Calculated properties

Task: estimate the DFT-PBEsol result for tetragonal WAl (space group P4/nmm, no. 129).
Answer: elastic constant C13 138.5 GPa, elastic constant C33 305.1 GPa, elastic constant C44 145.3 GPa, Poisson's ratio (Hill average) 0.254, longitudinal speed of sound in a polycrystal 5.523 km/s and transverse speed of sound in a polycrystal 3.172 km/s

Q: What does DFT-HSE06 give for tetragonal LiZn₂InO₄ (space group I4̄2m, no. 121)?
A: The elastic constant C13 is 93.29 GPa, the elastic constant C33 is 144.0 GPa, the elastic constant C44 is 60.66 GPa and the Poisson's ratio (Hill average) is 0.343.

Task: estimate the PBEsol+D3 result for tetragonal Mg₂CdHgTe₄ (space group I4̄, no. 82).
Answer: elastic constant C13 39.79 GPa, elastic constant C33 54.37 GPa, elastic constant C44 16.08 GPa, Poisson's ratio (Hill average) 0.383, longitudinal speed of sound in a polycrystal 3.263 km/s and transverse speed of sound in a polycrystal 1.421 km/s

Q: What does DFT-PBEsol give for trigonal CuInSb (space group P3m1, no. 156)?
A: The elastic constant C13 is 47.91 GPa, the elastic constant C33 is 68.72 GPa, the elastic constant C44 is 13.59 GPa, the Drude plasma energy (mean over directions) is 7.809 eV, the Drude plasma energy (in the basal plane) is 7.556 eV and the Drude plasma energy (along c) is 8.292 eV.

Q: What does DFT-r2SCAN give for MgRuGa (space group I4mm)?
A: The elastic constant C13 is 64.42 GPa, the elastic constant C33 is 103.7 GPa, the elastic constant C44 is 76.86 GPa, the Poisson's ratio (Hill average) is 0.236, the longitudinal speed of sound in a polycrystal is 5.097 km/s and the transverse speed of sound in a polycrystal is 2.998 km/s.

Q: What does r2SCAN+D3(BJ) give for Ca2GaAl (space group R3m)?
A: The elastic constant C13 is 13.73 GPa, the elastic constant C33 is 32.67 GPa, the elastic constant C44 is 12.08 GPa and the Poisson's ratio (Hill average) is 0.221.

Q: What does DFT-PBEsol give for tetragonal NiAlCu₂ (space group I4̄m2, no. 119)?
A: The elastic constant C13 is 155.9 GPa, the elastic constant C33 is 201.2 GPa, the elastic constant C44 is 106.4 GPa, the Drude plasma energy (mean over directions) is 6.855 eV, the Drude plasma energy (in the basal plane) is 6.156 eV and the Drude plasma energy (along c) is 8.072 eV.

Task: estimate the DFT-r2SCAN result for trigonal BaMg₂SbBi (space group P3m1, no. 156).
Answer: elastic constant C13 20.64 GPa, elastic constant C33 69.52 GPa, elastic constant C44 28.28 GPa, Poisson's ratio (Hill average) 0.221, longitudinal speed of sound in a polycrystal 3.746 km/s and transverse speed of sound in a polycrystal 2.241 km/s

Q: What does DFT-PBEsol give for MgGa3 (space group P4/mmm)?
A: The elastic constant C13 is 48.48 GPa, the elastic constant C33 is 79.08 GPa, the elastic constant C44 is 16.29 GPa, the Poisson's ratio (Hill average) is 0.380, the longitudinal speed of sound in a polycrystal is 3.778 km/s and the transverse speed of sound in a polycrystal is 1.664 km/s.

Q: What does DFT-HSE06 give for tetragonal Mg₅STe₄ (space group I4̄, no. 82)?
A: The elastic constant C13 is 34.78 GPa, the elastic constant C33 is 52.16 GPa, the elastic constant C44 is 20.80 GPa, the Poisson's ratio (Hill average) is 0.338, the longitudinal speed of sound in a polycrystal is 4.131 km/s and the transverse speed of sound in a polycrystal is 2.043 km/s.

Task: estimate the DFT-PBEsol result for rhombohedral AuAlS₂ (space group R3̄m, no. 166).
Answer: elastic constant C13 55.53 GPa, elastic constant C33 352.0 GPa, elastic constant C44 12.45 GPa and Poisson's ratio (Hill average) 0.342

Q: What does WC give for RbLi2As (space group R-3m)?
A: The elastic constant C13 is -0.47 GPa, the elastic constant C33 is 35.42 GPa, the elastic constant C44 is 4.80 GPa and the Poisson's ratio (Hill average) is 0.221.

Task: estimate the DFT-PBEsol result for tetragonal Rb₂BeO₂ (space group I4/mmm, no. 139).
Answer: elastic constant C13 21.90 GPa, elastic constant C33 73.00 GPa, elastic constant C44 4.89 GPa, Poisson's ratio (Hill average) 0.348, longitudinal speed of sound in a polycrystal 3.633 km/s and transverse speed of sound in a polycrystal 1.754 km/s

Q: What does HISS give for tetragonal Hf₂WIn (space group P4/mmm, no. 123)?
A: The elastic constant C13 is 104.4 GPa, the elastic constant C33 is 192.5 GPa, the elastic constant C44 is 70.16 GPa, the Poisson's ratio (Hill average) is 0.295, the longitudinal speed of sound in a polycrystal is 4.168 km/s and the transverse speed of sound in a polycrystal is 2.249 km/s.

Q: What does DFT-PBEsol give for tetragonal Au₂CdI₄ (space group I4̄2m, no. 121)?
A: The elastic constant C13 is 13.70 GPa, the elastic constant C33 is 19.87 GPa, the elastic constant C44 is 9.08 GPa, the Poisson's ratio (Hill average) is 0.326, the longitudinal speed of sound in a polycrystal is 1.907 km/s and the transverse speed of sound in a polycrystal is 0.969 km/s.

Q: What does DFT-PBEsol give for tetragonal Ca₃BeN₂O (space group P4/mmm, no. 123)?
A: The elastic constant C13 is 48.38 GPa, the elastic constant C33 is 224.4 GPa, the elastic constant C44 is 26.94 GPa, the Poisson's ratio (Hill average) is 0.284, the longitudinal speed of sound in a polycrystal is 7.493 km/s and the transverse speed of sound in a polycrystal is 4.117 km/s.

Q: What does DFT-PBEsol give for trigonal Mg₂Zn₄S₃Te₃ (space group P3m1, no. 156)?
A: The elastic constant C13 is 33.94 GPa, the elastic constant C33 is 100.4 GPa, the elastic constant C44 is 14.54 GPa, the Poisson's ratio (Hill average) is 0.334, the longitudinal speed of sound in a polycrystal is 4.271 km/s and the transverse speed of sound in a polycrystal is 2.135 km/s.

Task: estimate the DFT-PBEsol result for trigonal LiZnSBr (space group P3m1, no. 156).
Answer: elastic constant C13 25.20 GPa, elastic constant C33 65.62 GPa, elastic constant C44 10.17 GPa, Poisson's ratio (Hill average) 0.335, longitudinal speed of sound in a polycrystal 4.312 km/s and transverse speed of sound in a polycrystal 2.148 km/s

Task: estimate the DFT-PBEsol result for tetragonal TaRhNi₂ (space group P4/mmm, no. 123).
Answer: elastic constant C13 186.4 GPa, elastic constant C33 369.6 GPa, elastic constant C44 155.4 GPa, Poisson's ratio (Hill average) 0.290, longitudinal speed of sound in a polycrystal 5.715 km/s and transverse speed of sound in a polycrystal 3.108 km/s

Q: What does DFT-PBEsol give for tetragonal Fe₄Al₃ (space group I4/mmm, no. 139)?
A: The elastic constant C13 is 124.5 GPa, the elastic constant C33 is 189.5 GPa, the elastic constant C44 is 118.7 GPa, the largest spin moment on one atom is 2.108 μB, the Poisson's ratio (Hill average) is 0.279 and the longitudinal speed of sound in a polycrystal is 6.152 km/s.

Q: What does DFT-PBEsol give for Na2HgSnCl6 (space group R3)?
A: The elastic constant C13 is 22.82 GPa, the elastic constant C33 is 36.14 GPa, the elastic constant C44 is 8.78 GPa, the Poisson's ratio (Hill average) is 0.376, the longitudinal speed of sound in a polycrystal is 3.211 km/s and the transverse speed of sound in a polycrystal is 1.432 km/s.

Q: What does DFT-PBEsol give for tetragonal Mn₄Al₃Ge (space group P4/mmm, no. 123)?
A: The elastic constant C13 is 151.7 GPa, the elastic constant C33 is 186.3 GPa, the elastic constant C44 is 121.0 GPa, the largest spin moment on one atom is 1.876 μB, the Poisson's ratio (Hill average) is 0.323 and the longitudinal speed of sound in a polycrystal is 6.462 km/s.

Task: estimate the DFT-PBEsol result for SrMgZn2 (space group R3m).
Answer: elastic constant C13 19.99 GPa, elastic constant C33 40.39 GPa, elastic constant C44 15.24 GPa, Drude plasma energy (mean over directions) 5.132 eV, Drude plasma energy (in the basal plane) 5.706 eV and resistivity times mean free path, ρλ (mean over directions) 13.98 10⁻¹⁶ Ω m²

Task: estimate the DFT-PBEsol result for trigonal Na₂La₂SSe₃ (space group P3m1, no. 156).
Answer: elastic constant C13 19.21 GPa, elastic constant C33 58.37 GPa, elastic constant C44 7.34 GPa, Poisson's ratio (Hill average) 0.318, longitudinal speed of sound in a polycrystal 3.608 km/s and transverse speed of sound in a polycrystal 1.865 km/s

Q: What does HISS give for tetragonal K₂InH₅ (space group P4/mmm, no. 123)?
A: The elastic constant C13 is 8.69 GPa, the elastic constant C33 is 60.12 GPa, the elastic constant C44 is 8.38 GPa, the Poisson's ratio (Hill average) is 0.257, the longitudinal speed of sound in a polycrystal is 3.664 km/s and the transverse speed of sound in a polycrystal is 2.097 km/s.

Q: What does BEEF-vdW give for Mg2PbSiAs4 (space group I-4)?
A: The elastic constant C13 is 37.62 GPa, the elastic constant C33 is 62.64 GPa, the elastic constant C44 is 31.16 GPa, the Poisson's ratio (Hill average) is 0.293, the longitudinal speed of sound in a polycrystal is 4.172 km/s and the transverse speed of sound in a polycrystal is 2.257 km/s.

Q: What does DFT-PBEsol give for trigonal YTlGeCl₆ (space group P312, no. 149)?
A: The elastic constant C13 is 12.63 GPa, the elastic constant C33 is 14.69 GPa, the elastic constant C44 is 7.47 GPa, the Poisson's ratio (Hill average) is 0.349, the longitudinal speed of sound in a polycrystal is 2.672 km/s and the transverse speed of sound in a polycrystal is 1.288 km/s.

Task: estimate the DFT-PBEsol result for TlCdBiCl6 (space group P312).
Answer: elastic constant C13 12.96 GPa, elastic constant C33 14.94 GPa, elastic constant C44 7.11 GPa, Poisson's ratio (Hill average) 0.348, longitudinal speed of sound in a polycrystal 2.380 km/s and transverse speed of sound in a polycrystal 1.149 km/s

Task: estimate the HISS result for trigonal NaIrTe₂ (space group P3̄m1, no. 164).
Answer: elastic constant C13 30.00 GPa, elastic constant C33 54.87 GPa, elastic constant C44 21.96 GPa, Poisson's ratio (Hill average) 0.257, longitudinal speed of sound in a polycrystal 3.508 km/s and transverse speed of sound in a polycrystal 2.006 km/s

Q: What does DFT-PBEsol give for tetragonal MgZr₂Ge (space group P4/mmm, no. 123)?
A: The elastic constant C13 is 80.50 GPa, the elastic constant C33 is 132.3 GPa, the elastic constant C44 is 82.60 GPa, the Drude plasma energy (mean over directions) is 4.739 eV, the Drude plasma energy (in the basal plane) is 4.912 eV and the Drude plasma energy (along c) is 4.373 eV.

Q: What does DFT-HSE06 give for CsMg4PAs2 (space group P4/mmm)?
A: The elastic constant C13 is 9.87 GPa, the elastic constant C33 is 42.61 GPa, the elastic constant C44 is 10.35 GPa, the Poisson's ratio (Hill average) is 0.227, the longitudinal speed of sound in a polycrystal is 4.160 km/s and the transverse speed of sound in a polycrystal is 2.473 km/s.

Task: estimate the DFT-HSE06 result for tetragonal MgAgZn₂ (space group I4/mmm, no. 139).
Answer: elastic constant C13 59.67 GPa, elastic constant C33 75.65 GPa, elastic constant C44 42.60 GPa, Poisson's ratio (Hill average) 0.353, longitudinal speed of sound in a polycrystal 3.814 km/s and transverse speed of sound in a polycrystal 1.819 km/s